Simulation summary

* BaSn2O3 (space group Pnna, No. 52), V_{Ba}[0], 24-atom cell, chemical potentials of the pure elements: HSE (remark: doubtful: it includes the strain energy of another functional's geometry) defect formation energy 6.86 eV
* Mo6PtAg (space group Pm-3, No. 200), V_{Pt}[0], 32-atom cell, chemical potentials of the pure elements: WC (remark: doubtful: it includes the strain energy of another functional's geometry) defect formation energy 4.04 eV
* ZrTi2MoN2 (space group P2/m, No. 10), Ti_{Mo}[0], 24-atom cell, chemical potentials of the pure elements: MACE-MPA-0 (machine-learned potential) defect formation energy -1.12 eV
* Ru4IrNiAl6 (space group P4mm, No. 99), V_{Al}[0] (site 1 of 6), 48-atom cell, chemical potentials of the pure elements: MACE-MPA-0 (machine-learned potential) defect formation energy 3.91 eV
* Ca2GaAl2 (space group C2/m, No. 12), V_{Al}[0] (4-fold site), 30-atom cell, chemical potentials of the pure elements: r2SCAN+SOC defect formation energy 1.25 eV
* Pt3Pd13 (space group Amm2, No. 38), He_{i}[0], 32-atom supercell, Pd-rich conditions: MACE-MPA-0 (machine-learned potential) defect formation energy 0.13 eV
* CaBi2O6 (space group P4_2/mnm, No. 136), V_{O}[0] (site 1 of 2), 36-atom cell, chemical potentials of the pure elements: HSE (remark: doubtful: it includes the strain energy of another functional's geometry) defect formation energy 1.05 eV
* TiRhCuAl (space group F-43m, No. 216), V_{Cu}[0], 32-atom cell, chemical potentials of the pure elements: LDA (remark: doubtful: it includes the strain energy of another functional's geometry) defect formation energy 0.86 eV
* Ta2VFe3 (space group P6_3/mmc, No. 194), v_{Fe}[0], 36-atom cell, chemical potentials of the pure elements: PET-OMat-S (machine-learned potential) defect formation energy 2.02 eV
* AuCu6Ga (space group P-6m2, No. 187), V_{Cu}[0] (site 2 of 2), 24-atom cell, chemical potentials of the pure elements: LDA (remark: doubtful: it includes the strain energy of another functional's geometry) defect formation energy 1.06 eV
* Ga5Al3As6Sb2 (space group Pm, No. 6), V_{As}[0] (site 6 of 6), 32-atom cell, chemical potentials of the pure elements: SevenNet-l3i5 (machine-learned potential) defect formation energy 2.77 eV
* Co4Ni3 (space group P6_3/m, No. 176), V_{Co}[0] (next to 9 Co and 3 Ni), 28-atom supercell, Ni-rich conditions: HSE (remark: doubtful: it includes the strain energy of another functional's geometry) defect formation energy 0.50 eV
* V3Ru (space group Fm-3m, No. 225), v_{V}[0] (next to 8 V), 32-atom supercell, Ru-rich conditions: HSE (remark: doubtful: it includes the strain energy of another functional's geometry) defect formation energy 2.00 eV
* MgGa2SnO6 (space group P-3m1), neutral Sn vacancy, 40-atom cell, from the pure elements: r²SCAN defect formation energy 10.26 eV
* Hf5Ga2C3 (space group P-1, No. 2), Hf_{i}[0], 30-atom cell, chemical potentials of the pure elements: GGA-PBEsol defect formation energy 1.29 eV
* In4GaP4As (space group I-4m2, No. 119), V_{In}[0] (next to 4 P), 30-atom cell, chemical potentials of the pure elements: GGA-PBEsol (remark: doubtful) defect formation energy 4.23 eV